Simulation summary

r2SCAN gives La$_2$IrGe$_3$ (space group #25) a Re ε$_r$ at 633 nm wavelength of 1.3 and an imaginary part of the dielectric function at 633 nm of 19.